DFT results

Compound, Space group, System, Functional, Remark, Result, lab value
ordered MgS0.25Te0.75, "R3m, rhombohedral", -, MACE-MPA-0 (machine-learned potential), -, G_Hill 14.14 GPa; E_VRH 38.18 GPa; elastic stiffness constant C11 65.88 GPa; elastic stiffness constant C12 33.88 GPa; elastic stiffness constant C13 27.47 GPa; elastic stiffness constant C33 73.18 GPa, -
ZrTi2Si2, "P4/mbm, tetragonal", -1% uniaxial strain parallel to [001], DFT-r2SCAN, -, strain averaged over the two transverse directions 0.245 %, -
KLaSn2O6, "I-42m, tetragonal", +2% isotropic strain within the (001) plane, DFT-r2SCAN, doubtful, direction-averaged hole mass m_h (harmonic mean) 1.456 m₀, -
C8O4Te2, "Pnnm, orthorhombic", +1% isotropic strain within the (001) plane, DSH, -, calculated minimum direct band gap 2.766 eV, -
In6WO12, R-3, -, MS1, -, calculated energy gap 2.5 eV, -
MgAgInSe2S, P1, P1 order with 56% unlike pairs, HSE12s, -, calculated energy gap 1.6 eV, -
BaLa2Nb2O9, "I4/mmm, tetragonal", "+1% [100] uniaxial strain, lateral dimensions fixed", PET-MAD-S 1.6+D3(BJ) (machine-learned potential), -, elastic strain energy 1.250 meV atom⁻¹; σ_uniaxial (tensile > 0) 2.842 GPa, -
Ba2RuFeO6, "Fm-3m, cubic", -1.5% uniaxial strain parallel to [111], DFT-r2SCAN, -, lattice parameter along the a axis 8.015 Å; density 6.808 g cm⁻³; mean NN distance 2.150 Å; d_min(Ba–first shell) 2.814 Å; largest Ba–ligand distance in the first coordination shell 2.851 Å; strain averaged over the two transverse directions 0.364 %, -
Ga2S2Te, "I41md, tetragonal", +1% uniaxial strain parallel to [100], DFT-HSE06, doubtful: the cell may not be fully relaxed, effective mass of electrons 0.43 m₀, -
Hf3ZrS6Se2, "C2/m, monoclinic", -, vdW-DF, doubtful: it includes the strain energy of another functional's geometry, enthalpy of formation -1.7 eV/atom, -
CsSrH3, "Pm-3m, cubic", +1% uniaxial strain parallel to [001], DFT-PBEsol, -, calculated energy gap 2.5 eV, -
GeBiSbTe4, "Cm, monoclinic", "-3.6% (100) biaxial strain, out-of-plane dimension fixed", rev-vdW-DF2, -, elastic strain energy 25.07 meV atom⁻¹; avg. in-plane stress (+ = tension) -3.447 GPa, -
InGaB2As4, Cm, -, DFT-r2SCAN, -, strong-absorption onset (α = 10 μm⁻¹) 2.265 eV; reflectivity at 589 nm 36.51 %; refractive index at 589 nm 4.027; extinction coefficient at 589 nm 0.314; refractive index at 193 nm 1.538; extinction coefficient at 193 nm 2.871, -
FeCoNi2, "I4/mmm, tetragonal", -1.2% isotropic strain within the (001) plane, AM05, -, net magnetic moment μ 1.4 μB per atom, -
ordered Mn2Ga0.5In0.5, "Cmmm, orthorhombic", -, optB88-vdW, -, calculated energy gap 0.0 eV, -
C18H12N4, "P-1, triclinic", -, SCC-DFTB+LJ (tight binding), doubtful, direction-averaged hole mass m_h (harmonic mean) 4.272 m₀, -
WP2, Cmc21, +3.6% shear strain between [100] and [001], DFT-HSE06, -, D(E) averaged from about 0.2 eV below to about 0.2 eV above E_F 0.120 states/eV per atom, -
LaAu6Si2, "P4/mmm, tetragonal", +1.6% isotropic strain within the (001) plane, rVV10, -, D(E) averaged from about 0.2 eV below to about 0.2 eV above E_F 0.382 states/eV per atom, -
Co2PtPd, "Pmmm, orthorhombic", -, DFT-r2SCAN, without LO-TO splitting, maximum zone-center phonon frequency (no LO-TO splitting) 229 cm⁻¹, -
alpha-SnS, "Pnma, orthorhombic", -0.8% isotropic strain within the (001) plane, DFT (LDA), -, calculated energy gap 0.9 eV, "unstrained SnS (orthorhombic, Pnma): band gap = 1.1 eV (approximate)"
TiCr2NbO8, "C222, orthorhombic", -, MACE-MPA-0 (machine-learned potential), -, volume per atom 12 Å³/atom, -
W6Cu7, "R-3m, rhombohedral", -, DFT-PBEsol, -, elastic stiffness constant C33 464.8 GPa; elastic stiffness constant C44 97.37 GPa; polycrystalline Poisson's ratio ν (Hill average) 0.351; longitudinal sound speed in the polycrystalline material 4.996 km s⁻¹; v_t (polycrystal) 2.391 km s⁻¹; Debye temperature derived from elastic moduli 339.8 K, -
Ba2MgUO6, Fm-3m, -, DFT-r2SCAN, -, lattice parameter along the a axis 8.391 Å; density 7.117 g cm⁻³; mean NN distance 2.262 Å; d_min(Ba–first shell) 2.967 Å; largest Ba–ligand distance in the first coordination shell 2.967 Å, a = 8.379 Å
CsIF2, P63/mmc, -, BEEF-vdW, -, elastic stiffness constant C11 15.17 GPa; elastic stiffness constant C12 8.81 GPa; elastic stiffness constant C13 10.16 GPa; elastic stiffness constant C33 17.57 GPa; elastic stiffness constant C44 -0.73 GPa, -
Sc2GeSe, "Pmmn, orthorhombic", -, SOGGA, -, D(E) averaged from about 0.4 eV below to about 0.4 eV above E_F 0.270 states/eV per atom, -
La2Cd2Ge, Cmcm, +1.5% uniaxial strain along [100], DFT-r2SCAN, -, lattice parameter along the a axis 4.365 Å; cell length b 28.46 Å; c-axis lattice parameter 4.605 Å; density 6.677 g cm⁻³; mean NN distance 2.962 Å; d_min(Cd–first shell) 2.731 Å, -
PdGeS, "Pca21, orthorhombic", -, DFT (LDA), doubtful: the gap is so narrow that the bands may be crossed or inverted, calculated minimum direct band gap 0.596 eV, -
VTl2F4, "I4/mmm, tetragonal", -2% isotropic strain within the (110) plane, DFT-PBEsol, -, D(E) averaged from about 0.2 eV below to about 0.2 eV above E_F 0.461 states/eV per atom; electron spin polarization in an energy window around E_F 74.63 %; max. atomic spin moment m_s 1.945 μ_B; elastic strain energy 2.682 meV atom⁻¹; avg. in-plane stress (+ = tension) -1.265 GPa, -
Cu3Ag3Sn2In2, "Pm, monoclinic", -, DFT-r2SCAN, -, volume per atom 19 Å³/atom, -
ScIrCoB2, I-4m2, -, r²SCAN+rVV10, -, volume per atom 11 Å³/atom, -
Hf5MoCo4, "P4/mmm, tetragonal", -, DFT-r2SCAN, -, enthalpy of formation -0.3 eV/atom, -
TiAu4, "I4/m, tetragonal", -, DFT-PBEsol, -, D(E) averaged from about 0.2 eV below to about 0.2 eV above E_F 0.690 states/eV per atom, -